reaction AlH(N(CH3)2)2* → Al(N(CH3)2)2* + H* on Al/Sc-terminated Al3Sc(111) by harmonic transition-state theory on optB88-vdW//rev-vdW-DF2 (remark: the same calculation in rev-vdW-DF2 missed its lab check on barriers) => log10 of the forward rate constant in s⁻¹ (200 °C) 9.7, log10 of the forward rate constant in s⁻¹ (300 °C) 10.4, log10 of the forward rate constant in s⁻¹ (400 °C) 10.9, log10 of the backward rate constant in s⁻¹ (300 °C, per site at unit coverages) 9.1, log10 of the reaction probability per collision from the gas (300 °C) 0.0
isolated neutral Al–Bi diatomic system, screened-to-unscreened ratio of the internuclear potential, for the lowest state found by scalar-relativistic r²SCAN (remark: not checked against measurements; lacks spin-orbit coupling, which matters here) => screening function (1 Å apart) 0.00880, screening function (1.1 Å apart) 0.00627, screening function (1.2 Å apart) 0.00452, screening function (1.3 Å apart) 0.00327, screening function (1.4 Å apart) 0.00236, screening function (1.5 Å apart) 0.00168
gas-phase dissociative electron attachment e⁻ + AlH3(OMe2) → AlH2(OMe2)⁻ (as loosely held pieces) + H by ωB97M-V//ωB97X-D3(BJ) (remark: not checked against measurements) => thermochemical threshold energy at 0 K 3.27 eV
Sn-doped rutile TiO2 (6 Sn replacing Ti in 8 formula units), one special quasirandom structure, stress-free, monoclinic Cm, axes of the ideal rutile cell ordered a ≤ b by r²SCAN+rVV10 (remark: this method missed its lab check; functionals disagree on whether it's polar; the cell is polar, so this may be a frozen ferroelectric's response; undoped rutile TiO2 comes out much too soft) => soft-mode frequency along a 52 cm-1, soft-mode frequency along b 52 cm-1, soft-mode frequency along c 386 cm-1, soft-mode share of the ionic permittivity along a 0.73, soft-mode share of the ionic permittivity along b 0.73, soft-mode share of the ionic permittivity along c 0.81
short-circuited thin-film capacitor of (001)-oriented P4mm PbTiO3 contacted by the RuO2 planes of two SrRuO3(001) electrodes, 17 cation planes thick, ending in PbO, cubic perovskite SrRuO3 strained to fit the film, abrupt single-domain model, with Sr in place of all the outermost cations at its top interface, polarized away from the top interface, planes counted from the interface that the polarization points away from by r²SCAN+rVV10 (remark: not checked against measurements) => mean cation Bader charge in cation plane 7 1.44 e, mean cation Bader charge in cation plane 8 2.32 e, mean cation Bader charge in cation plane 9 1.44 e, mean cation Bader charge in cation plane 10 2.32 e, mean cation Bader charge in cation plane 11 1.44 e, mean cation Bader charge in cation plane 12 2.32 e
gaseous SiH3(StBu), name: (tert-butanethiolato)silane by binary-encounter-Bethe (BEB) theory on Hartree-Fock orbitals with an ωB97M-V threshold (remark: not checked against measurements) => peak total electron-impact ionization cross section 18.2 Å², electron energy at the peak of the ionization cross section 69 eV
H-terminated Si0.5Ge0.5(100)-(2×1) with one H per dimer atom, etch step (*Ge)(*GeH)(*Si)SiH + H2O(g) → (*GeH)(*Si)SiH(OH) + *GeH (H2O breaking the Si-Ge back bond), reacting Si initially bonded to H (1.49 Å), Si (2.36 Å), Ge (2.40 Å) and Ge (2.45 Å), breaking the 2.40 Å bond, cell area 1.22 nm² by HSE06-D3(BJ)//r²SCAN+rVV10 (remark: its k-points omit Γ, so the gap may be too wide; one random arrangement of the alloy) => computed gap of the thin slab with its surface states (before the step) 2.07 eV, highest occupied level of the slab (before the step, relative to vacuum) -5.26 eV, lowest unoccupied level of the slab (before the step, relative to vacuum) -3.19 eV, computed gap of the thin slab with its surface states (at the transition state) 1.93 eV, computed gap of the thin slab with its surface states (with the products adsorbed) 2.18 eV
O(2×2)/Ru(0001) surface with hcp-site O at 1/4 ML coverage, Cl atom (bonded to Si; one of 2 alike) of intact adsorbed Si(nPr)Cl3, coverage = 0.99/nm2 by PBEsol ΔSCF on r²SCAN+rVV10 geometries (remark: not checked against measurements; at best metastable, as a reacted form is lower; the hole is probably overscreened in this small cell; a charge-transfer final state, so the main line may lie higher) => core-level Cl 2p3/2 binding-energy shift (relative to Cl bonded to Si in gaseous Si(nPr)Cl3, after adding the adsorbate-free surface's work function) -0.58 eV
gas-phase reaction Ge(allyl)Me3 → GeMe3 + allyl by a collision-limit estimate on ωB97M(2)//PBE0-D3(BJ) (remark: not checked against measurements) => log10 of an upper bound on the high-pressure rate constant in s⁻¹ (200 °C) -12.3, log10 of an upper bound on the high-pressure rate constant in s⁻¹ (300 °C) -6.9, log10 of an upper bound on the high-pressure rate constant in s⁻¹ (400 °C) -3.1
3C-SiC (F-43m), Se(C) center, lowest-energy configuration for each charge state by DD-r²SCAN (remark: not checked against measurements) => relaxation volume (charge +2, Fermi level at the valence band top) 13.3 Å³, relaxation volume (charge +2, Fermi level at the conduction band bottom) 12.7 Å³, slope of the formation energy with tensile biaxial strain in the (001) plane (charge +2, Fermi level at the valence band top) -262 meV/%, slope of the formation energy with tensile strain under uniaxial stress along [110] (charge +2, Fermi level at the valence band top) -139 meV/%
the reaction Al(CH3)2Cl* → Al(CH3)Cl* + CH3* on Al-terminated θ-CuAl2(001) precovered with 6.8 CH3 per nm², 1.46 nm² cell by rev-vdW-DF2 (remark: this method missed its lab check on clean surfaces' barriers; the surface itself rearranges; the layer rearranges into a higher form than its reference, and a lower one may exist) => activation barrier from the adsorbed reactant 1.22 eV, energy of the transition state relative to the gas-phase reactant 0.67 eV
an O vacancy with added N near the interface of amorphous Al2O3 on amorphous In3GaZn2O8, 0.4 Å into the amorphous Al2O3 from interface 2 by HISS (remark: one site in one model; a metastable level in HSE06; includes a wider rearrangement of the stack; the same calculation in HSE06 missed its lab check) => transition level above valence band of amorphous In3GaZn2O8 (+4/+3) 2.22 eV, transition level above valence band of amorphous In3GaZn2O8 (+3/+2) 1.39 eV, transition level above valence band of amorphous In3GaZn2O8 (+2/+1) 2.88 eV, transition level above valence band of amorphous In3GaZn2O8 (+1/0) 2.41 eV
C diffusion along the coincidence interface of Rh(111) with Al-terminated α-Al2O3(0001), coincidence-site match of 3:1 surface cells, θ = 30°, Al2O3 strain -2.2%, -2.2% by DFT (PBEsol) (remark: the same calculation in r2SCAN missed its lab check; an idealized interface; the cell's two interfaces act on each other across the thin layer) => migration barrier of the interstitial C (along [-101]) 1.45 eV, migration barrier of the interstitial C (along [1-21]) 1.45 eV
Al2Ti (Cmmm), Ti(i) center, in the setting with a < b by RPBE + transition-state theory with r²SCAN vibrations (remark: the same calculation in r2SCAN missed its lab check on diffusion in compounds; a lower path may exist; may not be converged with the cell's size) => log10 of the defect's own diffusion coefficient in cm²/s at 300 °C (along c) -12.8
PdAl (P2_13), off-stoichiometric, +0.2 at.% Al by r²SCAN + dilute-defect thermodynamics (remark: this method missed its lab check on diffusion in compounds) => effective activation energy at 300 °C of diffusion by the Pd interstitial, formation plus migration 4.89 eV
a C dangling bond (backed by three C) near the interface of SiO2 on diamond(111), 0.8 Å into the diamond from interface 2, total charge 0, reaction: C• + H2 → C-H + H by r²SCAN + harmonic transition-state theory (remark: one path at one site in one model; only H's modes are counted; no tunnelling; not checked against measurements) => kinetic isotope effect on the reverse rate, hydrogen over deuterium (at 125 °C) 2.1, kinetic isotope effect on the reverse rate, hydrogen over deuterium (at 400 °C) 1.7